Computed values

r2SCAN+rVV10 predicts that C4H10Cl2N10Zn (C2/c) has a field gradient Vzz (Zn) of -4.31 ×10²¹ V/m², a field gradient's asymmetry (Zn) of 0.65, a quadrupole coupling size (Zn) of 12.7 MHz, a highest NQR line (Zn) of 3.56 MHz, a field gradient Vzz (Cl) of 9.57 ×10²¹ V/m² and a field gradient's asymmetry (Cl) of 0.05.